PBEsol on HSE06 geometries gives Fe on Ti's site in rutile TiO2 [P42/mnm] (charge 0, spin 2, about D2h symmetry, nucleus: Ti with 6 O at 1.93 to 1.99 Å, 2.9 Å from the atom with the most spin, mean of 2 alike) (remark: not checked against measurements) a ⁴⁷Ti quadrupolar coupling constant of -19.1 MHz.